First-principles data

amorphous In-Ga-Zn oxide (In:Ga:Zn = 2:1:2), O atom (bonded to 2 In, 1 Ga and 1 Zn at 1.88 to 2.23 Å), defect-free, quenched sample 3 / HSE06 on r2SCAN geometries (remark: such values missed their lab check; a learned potential made the glass) / nuclear quadrupole coupling constant C_Q of ¹⁷O 4.64 MHz
amorphous InGaZnO₄ (a-InGaZnO₄), O atom (bonded to 3 In; 3.43 Å from the defect) at an O vacancy holding one H (charge -1; as H on metal; the missing O was bonded to 3 In and 1 Zn; nearest metals Zn at 1.6 Å, In at 2.0 Å, In at 2.3 Å, In at 2.5 Å and Ga at 3.6 Å) / LAK on r2SCAN geometries (remark: such values missed their lab check; a learned potential made the glass; metals trap two of the electrons, and in HSE06 such forms are almost never as stable as charge +1) / nuclear quadrupole coupling constant C_Q of ¹⁷O 4.40 MHz
amorphous In-Ga-Zn oxide (In:Ga:Zn = 1:2:1), O atom (bonded to 2 Ga and 2 Zn; 2.49 Å from the defect) at an O vacancy holding one H (charge -1; as H on metal; the missing O was bonded to 1 In, 1 Ga and 1 Zn; nearest metals Ga at 1.7 Å, In at 2.1 Å, Zn at 2.5 Å, Ga at 2.9 Å and Ga at 3.1 Å) / LAK on r2SCAN geometries (remark: such values missed their lab check; a learned potential made the glass; it may ionize in a larger cell; metals trap two of the electrons, and in HSE06 such forms are almost never as stable as charge +1) / nuclear quadrupole coupling constant C_Q of ¹⁷O -2.51 MHz
amorphous 1:1:4 indium-gallium-zinc oxide, O atom (bonded to 1 Ga and 3 Zn; 3.08 Å from the defect) at an O vacancy holding two H (charge +2; as one H on metal and a hydroxyl; the missing O was bonded to 1 Ga and 2 Zn; nearest metals Ga at 1.8 Å, Zn at 1.9 Å, Zn at 2.9 Å, Ga at 3.3 Å and Zn at 3.4 Å) / LAK on r2SCAN geometries (remark: such values missed their lab check; a learned potential made the glass) / nuclear quadrupole coupling constant C_Q of ¹⁷O -2.78 MHz